Computed values

At the HSE06 level, BaSrLa2N2O2 [R3m] (R3m order with 10% unlike pairs) shows a calculated bandgap energy of 1.1 eV.
At the HSE06 level, As1 Cu2 K4 Sb1 [Amm2] (uniaxial strain ε = -1% along [100]) shows a calculated bandgap energy of 1.8 eV.
According to r2SCAN, Ir2Pd2CoNi3Si4 [Amm2] has a calculated bandgap energy of 0.0 eV.
According to B3LYP, BaSnF₆ (barium tin fluoride) [Fm3̄m] (under biaxial strain of +1.6% in the (111) plane, other dimensions fixed) has a calculated bandgap energy of 8.1 eV.
According to rMS-RPBEl, PbCd2Se2Te [P3m1] has a calculated bandgap energy of 0.0 eV.
According to r2SCAN+D3(BJ), C₄H₁₂Br₆O₄Ta₂ [P1̄] has a calculated bandgap energy of 2.8 eV.
At the HSE06+D3(BJ) level, Au2 Cl1 F3 [C2] (C2 atomic arrangement with 38% mixed pairs) shows a calculated bandgap energy of 0.5 eV.
According to r2SCAN, Au1 Cl1 I2 Rb4 [Imma] has a calculated bandgap energy of 3.8 eV.
According to GW (G0W0 from PBE), K2GeF6 [P-3m1] (+2.4% biaxial strain in the (0001) plane) has a calculated bandgap energy of 10.3 eV.
At the GW (G0W0 from PBEsol) level, Ag1 C1 N1 [R3m] (+1% equibiaxial strain in (112̄0)) shows a calculated bandgap energy of 5.7 eV.
At the HISS level, Nb2 S2 Se2 Te2 W1 [P3m1] shows a calculated bandgap energy of 0.0 eV.
At the HSE06+D3 level, C₂H₁₂Ga₂N₂ [P2₁/c] ([001]–[010] shear strain: +1.5%) shows a calculated bandgap energy of 6.1 eV.